First-principles data

| crystal | system | theory | remark | result |
|---|---|---|---|---|
| gaseous WH2Cl4⁺ | doublet, rearranged, cation of: tetrachlorodihydridotungsten | ωB97X-D3(BJ) | - | charge on the W atom from Hirshfeld population analysis (HPA) 0.62 e; partial charge per H atom (Hirshfeld) 0.06 e; least positive chlorine partial atomic charge (Hirshfeld) 0.05 e; highest Hirshfeld charge on any Cl atom 0.07 e; Hirshfeld spin population on the W atom 0.72; Hirshfeld spin density on each hydrogen atom 0.00 |
| O-vacancy defect near the Hf0.5Zr0.5O2(100) (orthorhombic)/SiO2 (amorphous) interface | 4.5 Å into the orthorhombic Hf0.5Zr0.5O2 from interface 1, at a site bonded to 2 Hf + 1 Zr | HISS | one site in one model; the same calculation in HSE06 missed its lab check | position of the +2/+1 level above the valence-band top of orthorhombic Hf0.5Zr0.5O2 4.67 eV; position of the +1/0 level above the valence-band top of orthorhombic Hf0.5Zr0.5O2 4.87 eV |
| F on O's site in a stack of amorphous HfO2 and amorphous SiO2 between TiN(001) electrodes with 1.7 more O per nm² | 2.1 Å from the electrode's outer plane at interface 2 (with the amorphous SiO2), at a site bonded to 1 Si + 1 Ti, 8.6×10¹³ per cm² | r²SCAN | one site in one model; not checked against measurements | formation energy with EF at the electrode Fermi level, relative to F2 and O2 molecules -0.16 eV |
| Ti–Mn pair (neutral atoms, isolated) | lowest electronic state found, classical scattering by the repulsive part of the potential, by centre-of-mass energy | scalar-relativistic CCSD(T) | not checked against measurements; less sure, as one determinant describes the pair poorly | cross section for momentum transfer at an energy of 100 eV 2.80 Å²; cross section for momentum transfer at an energy of 300 eV 1.77 Å²; cross section for momentum transfer at an energy of 1000 eV 0.986 Å²; cross section for momentum transfer at an energy of 3000 eV 0.488 Å² |